According to RPBE//r2SCAN+rVV10, the reaction O-Mn(EtCp)* + H2 → O-MnH* + EtCpH (co-reactant's ligand exchange; following O-H* + Mn(EtCp)2 → O-Mn(EtCp)* + EtCpH; the grafted Mn is bonded to one O and one OH of the surface) on α-cristobalite SiO2(101) terminated by 4.9 non-geminal single silanol groups per nm² (1.63 nm² cell) (remark: r2SCAN+rVV10 missed its lab check on barriers) has an Ea from the adsorbed state of 1.01 eV, a TS energy vs. separated reactants of 1.14 eV, a reverse barrier height with respect to the products in their adsorbed state of 0.62 eV and an overall energy barrier including desorption (largest rise from any state to a later one) of 1.14 eV.
At the RPBE//r2SCAN+rVV10 level, the etch step (*N)2(*NH)Si(NH2) + HCl(g) → (*N)2(*NH)SiCl + NH3(g) (HCl replacing NH2) on amorphous Si3N4 surface terminated with 4.3 NH2 and 4.3 NH per nm² (at the Si that starts bonded to N at 1.71, N at 1.71, N at 1.81 and N at 1.85 Å, whose 1.71 Å bond breaks, 1.16 nm² cell) (remark: r2SCAN+rVV10 missed its lab check on barriers; a higher saddle may lie on the way; a proton is already shared or passed in the adsorbed state; its edge-sharing tetrahedra may be unusually reactive; one patch of a glass that a learned potential made; one site of one small amorphous model; the saddle covers only a later part of the step; the surface is metastable, as it has a lower form) shows an Ea (from the adsorbed state) of 1.63 eV.